Simulation summary

Bi2CuZr6 in P-62m, #189 / r²SCAN, from the optical spectrum / free-carrier plasma energy 2.78 eV
SnZr2Y in Fm-3m, #225 / r²SCAN, from the optical spectrum / free-carrier plasma energy 2.64 eV
BaMg5Au2 in Immm / r²SCAN, from the optical spectrum / free-carrier plasma energy 4.88 eV
TmCu2Ge2 in I4/mmm / r²SCAN, from the optical spectrum / free-carrier plasma energy 4.73 eV
La3SCl3 in I4_132, #214 / r²SCAN, from the optical spectrum / free-carrier plasma energy 1.24 eV
Fe12As5 in R32, #155 / r²SCAN+rVV10, from the optical spectrum / free-carrier plasma energy 1.68 eV
BiSc2As in P6_3/mmc, #194 / r²SCAN+rVV10, from the optical spectrum / free-carrier plasma energy 2.75 eV
CoY2Si2 in C2/m, #12 / r²SCAN, from the optical spectrum / free-carrier plasma energy 2.31 eV
titanium aluminum carbide 312 (Ti3AlC2) in P6_3/mmc, #194 / r²SCAN+rVV10, from the optical spectrum / free-carrier plasma energy 3.33 eV
Y4SiTe3 in Cmmm, #65 / r²SCAN, from the optical spectrum / free-carrier plasma energy 3.39 eV
Ti3P-type Nb3Si / r²SCAN, from the optical spectrum / free-carrier plasma energy 1.99 eV
Cu9Ni2Y3 in Immm, #71 / r²SCAN, from the optical spectrum / free-carrier plasma energy 3.81 eV
Rh5InAl4 in P4/mmm / r²SCAN, from the optical spectrum / free-carrier plasma energy 4.63 eV
Ta3ZrN6 in P2_1/m, #11 / r²SCAN, from the optical spectrum / free-carrier plasma energy 1.89 eV
Pt2In3 in P-3m1, wavelength: 633, thickness: 10 / r²SCAN+rVV10, from the optical spectrum / free-carrier plasma energy 5.45 eV
Ba4SI3 in P2/c, #13, wavelength: 1550, thickness: 10 / PBEsol, from the optical spectrum / free-carrier plasma energy 2.61 eV
MgSrN in Cmcm, #63 / r²SCAN, from the optical spectrum / free-carrier plasma energy 3.03 eV
Pt6TaHf in P6_3/mmc, #194, wavelength: 555, thickness: 200 / PBEsol, from the optical spectrum / free-carrier plasma energy 2.39 eV
PbFe3 in Pmmn, #59 / r²SCAN, from the optical spectrum / free-carrier plasma energy 4.65 eV
Mo7Zr in P4/mmm, #123 / r²SCAN, from the optical spectrum / free-carrier plasma energy 6.69 eV
NiCa2Si in R3m, #160 / r²SCAN, from the optical spectrum / free-carrier plasma energy 3.81 eV
ThCu3 in Cmcm / r²SCAN, from the optical spectrum / free-carrier plasma energy 4.57 eV
Pd6Ag3Sb in P21/m / r²SCAN, from the optical spectrum / free-carrier plasma energy 3.87 eV
lutetium disilicide (LuSi2) in Cmcm, #63 / r²SCAN, from the optical spectrum / free-carrier plasma energy 5.47 eV